DFT results

| Crystal | Space group | Theory | Volume [Å³ per atom] |
|---|---|---|---|
| Au3Ni4 | C2/m | DFT (r2SCAN) | 13.6 |
| Co2Al3 | P-3m1 | DFT-PBEsol | 13.4 |